DFT results

* rocksalt HfC (001) (space group Fm$\bar{3}$m), 11.6 Å thick layer: PBE surface energy γ 1.72 J/m²; vs measured: HfC (phase not stated): mean surface energy 1.825 J/m² (1773 K, multiphase equilibrium)
* Cu$_3$Se$_2$ (copper selenide) (space group P$\bar{4}$2$_1$m), (100) face, 9.4 Å thick layer: MACE-MPA-0 (machine-learned potential) surface energy γ 0.85 J/m²
* C1 N1 Ti1 Zr1 (110) (space group P4/mmm), 4.5 Å thick layer: PBEsol surface energy γ 1.55 J/m²
* Rh-Ni-Al compound RhNiAl$_2$ (space group P4/mmm), (110) face, 8.4 Å thick layer: PBEsol (remark: doubtful: it includes the strain energy of another functional's geometry) surface energy γ 1.88 J/m²
* ordered Hf$_{0.5}$Ti$_{0.5}$Ge (010) (space group Amm2), 5.8 Å thick layer: PBE surface energy γ 1.56 J/m²
* Y$_2$Sc$_2$InN$_5$ (yttrium scandium indium nitride) (space group C2/m), (100) face, 9.5 Å thick layer: PET-MAD-S 1.6+D3(BJ) (machine-learned potential) surface energy γ 3.52 J/m²
* W-Pt-Ni compound WPtNi (space group Imm2), (010) face, 3.8 Å thick layer: PBE surface energy γ 2.87 J/m²
* rocksalt RbH (110) (space group Fm$\bar{3}$m), 12.6 Å thick layer: r2SCAN (remark: doubtful: it includes the strain energy of another functional's geometry) surface energy γ 0.29 J/m²
* HfSnO4 (space group Cmmm), (010) surface, 3.4 Å film: PBEsol surface energy γ 2.09 J/m²
* Co-Pd compound CoPd (space group R$\bar{3}$m), (10$\bar{1}$0) face, 5.3 Å thick layer: PBEsol surface energy γ 2.06 J/m²
* VPtSi (space group F-43m), (110) surface, 10.2 Å film: revPBE (remark: doubtful: it includes the strain energy of another functional's geometry) surface energy γ 1.51 J/m²
* ScGaAl$_2$P$_4$ (scandium gallium aluminum phosphide) (space group P4/mmm), (110) face, 12.9 Å thick layer: r2SCAN surface energy γ 0.58 J/m²
* Ga$_2$AlAs$_3$ (gallium aluminum arsenide) (space group P3m1), (11$\bar{2}$0) face, 8.1 Å thick layer: PBE surface energy γ 0.60 J/m²
* CaC2-II (space group C2/c), (010) surface, 8.2 Å film: PET-MAD-S 1.6+D3(BJ) (machine-learned potential) surface energy γ 1.07 J/m²
* Au-Cu-Sn compound AuCuSn$_2$ (space group P$\bar{3}$m1), (10$\bar{1}$0) face, 3.7 Å thick layer: PBEsol surface energy γ 0.71 J/m²
* tetragonal ZrO$_2$ (100), 7.2 Å thick layer: rigid-ion Morse (force field) (remark: doubtful) surface energy γ 2.43 J/m²; vs measured: ZrO2 (tetragonal, P42/nmc): mean surface energy 0.9 J/m² (powder, nanostructure, surface enthalpy, nanocrystalline, area from XRD crystallite size, oxide melt solution calorimetry)